Simulation summary

[HSE06] orthorhombic PdSi₂Ti₂ [Immm, no. 71]: formation enthalpy = -0.82 eV per atom
[HSE06] Ti2V2Ru [R-3m] (remark: without LO-TO splitting): highest optical phonon frequency at Γ = 317 cm⁻¹
[OFR2] orthorhombic CNNb₃Ta [Imm2, no. 44]: DOS near E_F (about ±0.2 eV) = 0.777 states/eV per atom
[r2SCAN] tetragonal AsCa₄ClSSe [I4̄m2, no. 119] (remark: doubtful): electron effective mass = 0.42 m₀
[HSE06] cubic Al₂PdRu [Fm3̄m, no. 225], at the lattice parameters of Hf₂RuPd (remark: without LO-TO splitting): highest optical phonon frequency at Γ = 175 cm⁻¹
[HSE06] orthorhombic AuCsTe₂Zn [Cmme, no. 67]: formation enthalpy = -0.72 eV per atom
[r2SCAN] RbTlCuAuI4 [C2]: softest optical mode frequency at q = 0 (negative if unstable) = 19.46 cm⁻¹
[AM05] triclinic In₃SbTe₄Zn [P1, no. 1] (remark: doubtful: it includes the strain energy of another functional's geometry): formation enthalpy = -0.28 eV per atom